w-AlN, magnesium–magnesium complex (Mg_{Al}–Mg_{Al}), charge 0, spin 1, about Cs symmetry, nucleus: Al with 4 N at 1.89 to 1.90 Å, 5.76 Å from the atom with the most spin / DD-PBE0 on HSE06 geometries (remark: the isotropic part lacks core polarization) / a_iso(²⁷Al): 4.33 MHz / b(²⁷Al) = (A∥ − A_iso)/2: 0.26 MHz
α-Al2O3, hafnium–nitrogen complex (Hf_{Al}–N_{O}), charge +1, spin 1/2, about C1 symmetry, nucleus: Al with 5 O at 1.86 to 2.00 Å and 1 N at 1.91 Å, 1.91 Å from the atom with the most spin / PBEsol on HSE06 geometries (remark: the isotropic part lacks core polarization) / a_iso(²⁷Al): -18.1 MHz / b(²⁷Al) = (A∥ − A_iso)/2: 1.08 MHz